Simulation summary

Task: estimate the r2SCAN meta-GGA result for Ca₃Mg₇In₄ (P1̄).
Answer: density of states within about 0.4 eV of the Fermi level 0.437 states/eV per atom

Q: What does DFT (PBEsol) give for a substitutional Mg impurity at the Zn site (Mg_{Zn}) in SrCa₂Zn₂ (P4/mbm) (1 in every 12 substituted)?
A: The density of states within about 0.4 eV of the Fermi level is 0.815 states/eV per atom.

Q: What does DFT (PBEsol) give for a neutral Ba vacancy (site 1 of 2) in Ba3AlSn2O9 (P-3m1) (30-atom cell)?
A: The density of states within about 0.4 eV of the Fermi level is 0.755 states/eV per atom.

Task: estimate the HSE06 hybrid DFT result for Zn substituting for Ga in Y3NiIn2Ga3 (P31m) (1 in 9).
Answer: density of states within about 0.4 eV of the Fermi level 0.277 states/eV per atom